Computed values

Crystal; Symmetry; Method; Result
Ba2MnGaO5; Imma; r²SCAN+U; "calculated density 6.02 g/cm^3; energy above the convex hull of competing phases 44 meV/atom; density of states at the Fermi level 0.08 per eV per atom"
ZrBe2Si2; P-3m1; r²SCAN; magnetization M 0.00 μB/atom